| Formula | Case | Method | Remark | Result |
|---|---|---|---|---|
| WSi2 (001) grown on Ca2ZnN2 (001) | - | r2SCAN+rVV10 | - | closest atomic contact across the interface 1.76 Å; interface dipole 2.77 eV |
| Rh2Ge on ZnSe(001) | - | r²SCAN | - | interfacial energy σ 1.17 J m-2 |
| CaPdF6 (01-12) with a PdHg (101) overlayer | - | r2SCAN+rVV10 with HSE06 band edges | this method failed a lab check: a barrier's change between two metals on one substrate | E_c − E_F at the interface 0.88 eV; E_F − E_v at the interface 3.55 eV |
| RuAl (110) grown on tetragonal PbTiO3 (100) | - | r2SCAN+rVV10 | this method failed a lab check: work of separation | W_sep 1.86 J m-2 |
| a-ZrO2/NiRu interface | - | r²SCAN | a learned potential made the glass; this method failed a lab check: effective work function on HfO₂ | EWF 4.424 eV |
| Sr5Ge3/AlAs (110) Schottky contact | - | r²SCAN | - | interfacial energy σ 0.01 J m-2 |
| Al (111) grown on Ba2Bi2O5 (100) | - | r2SCAN+rVV10 | this method failed a lab check: work of separation | W_sep 1.14 J m-2 |
| Cl interstitial at the interface between TiN(111) and 4H-SiC(0001) | 0.76×10¹⁴ per cm² | r²SCAN | the contact is strongly strained; an idealized interface; this method failed its lab check on Si and Ge | impurity segregation energy at the interface with respect to the 4H-SiC bulk -2.90 eV; segregation energy from bulk TiN -1.21 eV |
| Fm-3m LaS(100) on P63mc CdSe(10-10) | - | r2SCAN+rVV10 with HSE06 band edges | this method failed a lab check: a barrier's change between two metals on one substrate | E_c − E_F at the interface -0.25 eV; E_F − E_v at the interface 1.71 eV |
| ML WS2 on a Zn (10-10) electrode | - | r2SCAN+rVV10 | - | change in E_vac after adding the 2D layer 0.125 eV |
| VTc (110) grown on Ca2SnO4 (010) | - | r2SCAN+rVV10 | - | closest atomic contact across the interface 1.88 Å; interface dipole 0.92 eV |
| I-42d MgSiAs2(001) on P-4m2 AlInP2(001) [zincblende (100)], fit 3 | - | r2SCAN+rVV10 with HSE06 band edges | not checked against measurements | VBM of the film relative to the substrate 0.40 eV; CBM of the film relative to the substrate -0.03 eV |
| AuSn (10-11) grown on AlAs (110) | - | r2SCAN+rVV10 | - | closest atomic contact across the interface 2.47 Å; interface dipole -0.14 eV |
| XeF2 (101) covered by GaTe (20-1) | - | r2SCAN+rVV10 with HSE06 band edges | - | VBM of the film relative to the substrate 3.08 eV; CBM of the film relative to the substrate 0.86 eV |
| Ru (0001) grown on Mg2Ge (111) | - | r2SCAN+rVV10 | - | closest atomic contact across the interface 2.68 Å; interface dipole 2.49 eV |
| IrRu on amorphous HfSiO4 | - | r²SCAN | a learned potential made the glass | work function Φ of the detached electrode 4.702 eV; ideal work of separation with unrelaxed surfaces 1.069 J m-2 |
| Zr2Si on GaN(000-1) | - | r²SCAN | - | interfacial energy σ -1.85 J m-2 |
| MgAl2O4 (111) with a Ti3Al (0001) overlayer | - | r2SCAN+rVV10 with HSE06 band edges | this method failed a lab check: a barrier's change between two metals on one substrate | E_c − E_F at the interface 2.26 eV; E_F − E_v at the interface 5.01 eV |
| GaN with an a-Ti0.6P0.4O2.2 overlayer | - | r²SCAN | a learned potential made the glass | density of the dielectric 2.464 g/cm³; electronic dielectric constant of the gate insulator 3.133 |
| Ir (111)–MnP-type NiSi (210) interface | - | r2SCAN+rVV10 | this method failed its lab check | W_sep 4.04 J m-2; W_ad (capped at 2γ_metal) 4.04 J m-2; wetting angle 67 degrees |
| PtIn2 (111) grown on Gd3BiO3 (100) | - | r2SCAN+rVV10 | this method failed a lab check: work of separation | W_sep 1.12 J m-2 |
| vertical PbFI/MoSSe heterostructure of monolayers | - | HSE06 with r2SCAN's spin-orbit shift | - | computed band gap of the bottom layer 1.938 eV; computed band gap of the top layer 2.774 eV |
| Cu2HgGeS4 (110) with a Sc2C (01-11) overlayer | - | r2SCAN+rVV10 with HSE06 band edges | this method failed a lab check: a barrier's change between two metals on one substrate | E_c − E_F at the interface 0.17 eV; E_F − E_v at the interface 0.92 eV |
| Au(111) on CaSnO3(001) (orthorhombic perovskite structure) | - | r2SCAN+rVV10 with HSE06 band edges | - | E_c − E_F at the interface 1.35 eV |